We ran LDA on Ti₂CN(11-20) in No. 166 (film thickness 6.0 Å) and found that its work function is 4.06 eV.
When CoAgSi₂ in No. 26 is calculated with PBEsol, the density of states within about 0.4 eV of the Fermi level is 0.383 states/eV per atom.
When YAl3PN3 in Cm is calculated with PBE, the mean distance from N to its 2 nearest neighbours is 1.912 Å and the mean distance from P to its 2 nearest neighbours is 2.341 Å.
We ran PBEsol on a neutral Ge vacancy defect (Vac_Ge) in ordered Si₁.₅Ge₀.₅C in No. 4 (24-atom cell, chemical potentials of the pure elements) and found that its formation energy is 0.88 eV.
When CoFe(010) in No. 65 (film thickness 15.9 Å) is calculated with PBEsol, the surface energy is 2.63 J/m2.
We ran HSE06@PBE on the (100) surface of HfO2 in P42/nmc (8.9 Å film) and found that its calculated band gap is 4.90 eV. As measured, bulk HfO2 (phase not stated) has a band gap of 5.65 eV (indirect).
We ran PBE on the (110) surface of monoclinic GaAlO3 in C2/m (8.7 Å film) and found that its ionization energy is 6.71 eV.
We ran PBE+D3(BJ) on a sheet of In3Ga3S2Se4 in Cm (1 layer) and found that its mean distance to the nearest neighbour is 2.486 Å, its height between the outermost atoms is 5.175 Å, its lattice constant a is 3.832 Å and its lattice constant b is 19.93 Å.
When rutile vanadium dioxide(100) (film thickness 9.2 Å) is calculated with PBE+U, the net magnetic moment is 0.33 μB/atom.
We ran rev-vdW-DF2 on γ-yttrium disilicate(010) in No. 14 (film thickness 5.4 Å) (remark: doubtful: it includes the strain energy of another functional's geometry) and found that its surface energy is 1.27 J/m2.
We ran r²SCAN on MgSn₄GeO₆ in No. 25 (remark: doubtful: it includes the strain energy of another functional's geometry) and found that its energy of mixing from MgSn5O6 and MgGe5O6 in the Pmm2 structure is 8.391 meV/atom.
We ran PET-OMAD-S (machine-learned potential) on alpha-cadmium sulfate(100) (film thickness 9.8 Å) and found that its surface energy is 0.39 J/m2.
We ran PBE on In₂BiTe₃(10-10) in No. 164 (film thickness 15.3 Å) (remark: doubtful: it includes the strain energy of another functional's geometry) and found that its surface energy is 0.25 J/m2.
When N on the C site (N_C) (next to 3 Si and 1 Ta) in TaWSi₂C₄ in No. 156 (on 1 of 16 sublattice sites) is calculated with PBE, the substitution energy is -1.32 eV.
We ran LDA on Fe on the Co site (Fe_Co) in Heusler MnCo₂Si (Fe doping level: 6.25%) and found that its lattice constant a is 5.510 Å, its mean distance from the doped site to its 8 nearest neighbours is 2.379 Å and its change in volume per atom is -0.177 %.
When a neutral N vacancy (next to 3 Si) in Ge3Si3N8 in P-6 (28-atom cell) is calculated with LDA (remark: doubtful), the net spin moment of the cell is 1 μB.